r2SCAN gives TiCoPdGa (F-43m) a cell volume per atom of 13.9 A^3/atom. r2SCAN gives La1 N3 Ni1 (Cmmm, No. 65) a cell volume per atom of 13.1 A^3/atom. r2SCAN predicts that Mn2Si (P-62m) has a cell volume per atom of 13.0 A^3/atom. r²SCAN+rVV10 gives Hf5 Te8 (C2/m, No. 12) a cell volume per atom of 28.3 A^3/atom.